Calculated properties

r2SCAN+rVV10 run on NaLa₆OsI₁₂ (R3̄), at 300 K finished: lattice thermal conductivity κ_L of an individual 100 nm crystallite along the a axis = 0.42 W/m·K, κ_L along b in a single 100 nm grain = 0.42 W/m·K, single-grain lattice thermal conductivity κ_l (c axis, 100 nm grain) = 0.40 W/m·K
r2SCAN+rVV10 run on FrCu2Cl3 (Cmcm) finished: minimum Cu–Cl interatomic distance = 2.30 Å, minimum Fr–Cl interatomic distance = 3.53 Å